DFT results

Calculations on Pt$_2$ThSe$_4$ in Cmmm with r2SCAN+rVV10, with independent particles yield an extinction coefficient k of the film at 248 nm of 1.78 and a film n at 248 nm of 2.35.
Calculations on Na2PtIn in F-43m with r2SCAN yield a ρ of 7.55 g cm⁻³, a decomposition energy ΔE$_d$ (compound minus competing phases) of 78 meV per atom, an E$_{coh}$ of 2.86 eV/atom and a total DOS at the Fermi energy of 0.41 per eV per atom.
With PBEsol, we obtain for Ca3MgPd2Ag in Cmcm an electrical resistivity due to phonon scattering at 300 K along the least resistive direction of 10.42 uOhm cm, an electrical resistivity anisotropy ratio (max/min) of 1.88, a phonon contribution to the electrical resistivity at 77 K (Ziman formula) of 2.71 uOhm cm, a phonon-limited TCR at 300 K of 0.352 % per K, a Drude relaxation time at 300 K of 23.5 fs and a Drude plasma frequency ω$_p$ from PBEsol of 3.79 eV.
With DD-RSH-CAM with spin-orbit coupling, we obtain for ordered ZnTe$_{0.5}$Se$_{0.5}$ in R3m a computed band-gap energy of 1.70 eV. Measurements on ZnTe0.5Se0.5 (alloy, F-43m) find a band gap of 2.3 eV.
Calculations on LiAl$_4$O$_5$(OH)$_3$ in P2$_1$/m with r2SCAN yield a ρ of 3.25 g cm⁻³ and an E$_{coh}$ of 5.45 eV/atom.
With r2SCAN, we obtain for Ca3N in R-3c a bulk modulus B$_0$ of 27 GPa.
Calculations on Mg$_3$VS$_4$ in Pm-3m with r2SCAN+rVV10, with HSE06's ε∞ yield a maximum zone-center phonon frequency with LO-TO splitting of 392 1/cm.
With r2SCAN, we obtain for a (0001) slab of In$_5$ON$_4$ in P-3m1 a surface energy of 0.54 J/m^2.
With r2SCAN+U, we obtain for K$_5$CaNi$_6$O$_{12}$ in P1 a ρ of 3.72 g cm⁻³ and a decomposition energy ΔE$_d$ (compound minus competing phases) of 54 meV per atom.
Calculations on CsLiV$_2$Si$_4$O$_{12}$ in C2/m (temperature: 300) with Boltzmann equation in PET-OMat, on a structure that the potential relaxed and DFT didn't (remark: without scattering by spins) yield a directionally averaged lattice contribution to the thermal conductivity at 300 K (MLFF + BTE) of 7.85 W m⁻¹ K⁻¹, a largest principal value of the lattice thermal conductivity tensor at 300 K (machine learning interatomic potential, phonon BTE) of 11.42 W m⁻¹ K⁻¹, a phonon thermal conductivity κ$_{ph}$ in the direction where it is lowest, from the Boltzmann equation with an ML potential at 300 K of 0.94 W m⁻¹ K⁻¹, a lattice thermal conductivity anisotropy ratio κ$_{max}$/κ$_{min}$ at 300 K (BTE, machine-learned potential) of 12.16, an isotropic average of κ$_l$ at 300 K in the absence of isotopic disorder (MLFF-based Boltzmann transport calculation) of 7.90 W m⁻¹ K⁻¹ and a lattice thermal conductivity along the a axis at 300 K from the Boltzmann transport equation with a machine learning interatomic potential of 11.42 W m⁻¹ K⁻¹.
With vdW-DF-cx, we obtain for Sr$_2$LaN$_2$ in R-3m a ΔH$_f$ of -0.98 eV/atom.
Calculations on Ag2ZnTiTe4 in I-42m with HSE06 yield a computed lowest direct bandgap of 1.41 eV.
Calculations on SrCa2PbSe3S in P4/mmm with r2SCAN yield a volume per atom of 27.6 Å^3/atom.
Calculations on SbAs3O6 in Pc with r2SCAN yield a total magnetic moment per atom of 0.00 μB per atom.
With r2SCAN, we obtain for a (110) slab of CuBe$_2$AlTe$_4$ in I-4 (remark: may be polar) a surface energy of 0.48 J/m^2.
Calculations on La2ScAlO6 in R-3 with r2SCAN, of the electrons alone, at long wavelengths yield an optical birefringence of 0.061 and a real part of the refractive index of 2.138.
Calculations on MgZnTi2O6 in R3 with HSE06 yield a volume per atom of 10.2 Å^3/atom.
With HSE06, we obtain for silver(I) molybdate in Fd-3m a total magnetic moment per atom of 0.00 μB per atom.
Calculations on Co17P8 in Fm-3m with r2SCAN yield a volume per atom of 11.0 Å^3/atom.
With Boltzmann equation in PET-MAD, on a structure that the potential relaxed and DFT didn't, we obtain for Ag2AlIrO4 in P2/c (temperature: 300, grain: 50) a directionally averaged lattice contribution to the thermal conductivity at 300 K (MLFF + BTE) of 17.10 W m⁻¹ K⁻¹, a largest principal value of the lattice thermal conductivity tensor at 300 K (machine learning interatomic potential, phonon BTE) of 18.72 W m⁻¹ K⁻¹, a phonon thermal conductivity κ$_{ph}$ in the direction where it is lowest, from the Boltzmann equation with an ML potential at 300 K of 15.52 W m⁻¹ K⁻¹, a lattice thermal conductivity anisotropy ratio κ$_{max}$/κ$_{min}$ at 300 K (BTE, machine-learned potential) of 1.21, an isotropic average of κ$_l$ at 300 K in the absence of isotopic disorder (MLFF-based Boltzmann transport calculation) of 17.40 W m⁻¹ K⁻¹ and a mode-averaged relative phonon linewidth ⟨Γ/ω⟩ (MLFF + BTE, 300 K) of 0.80 %.
Calculations on CsTlSn$_2$S$_3$ in C2 (temperature: 300) with Boltzmann equation in r2SCAN+rVV10 yield an average κ$_{lat}$ (r2SCAN+vdW, 300 K) of 0.45 W m⁻¹ K⁻¹, a r2SCAN BTE phonon thermal conductivity κ$_{ph}$ in the direction of poorest heat conduction at 300 K of 0.32 W m⁻¹ K⁻¹, a ratio of largest to smallest principal lattice thermal conductivity at 300 K from the phonon Boltzmann equation at the r²SCAN level of 1.90, an average frequency-normalised phonon linewidth at 300 K (Boltzmann transport, r2SCAN) of 5.82 % and a fraction of the phonon thermal conductivity carried by interband tunneling at 300 K (r2SCAN BTE) of 34.55 %.
With r2SCAN+rVV10, we obtain for a (110) slab of TiSn$_4$S$_6$ in Cc a surface energy of 0.31 J/m^2.
With r2SCAN, for the best-conducting or the mean polarisation, we obtain for Ti$_8$C$_3$N$_5$ in R-3m (remark: above a zero of ε1 at 1.95 eV that is too damped to count) an energy of the lowest-lying plasmon mode for the most conducting or the mean polarization of 12.31 eV.
With r2SCAN+U, we obtain for CsFeF$_6$ in R-3 a volume per atom of 16.6 Å^3/atom.